## SrBe3O4 (P-62c)
r2SCAN results
formation energy: -3.0 eV/atom